DFT results

Calculations on a C atom (in C6H10; bonded to 2 C, and to C of the surface) of reacted 3-hexyne (turned into C7H13 (with CH3 from the slab, on Si)) on CH$_{3}$-functionalized a-SiO$_{2}$ with 4.1 Si-CH$_{3}$ sites per nm² (surface concentration Γ = 0.69 nm⁻²) with HSE06 ΔSCF on r2SCAN+rVV10 geometries (remark: its lab check passed, but had no case like this; one small patch, and a learned potential made the glass; other products may be lower) yield a core-level C 1s binding energy (from the vacuum level of the adsorbate-free surface, calibrated to one measured line) of 289.57 eV.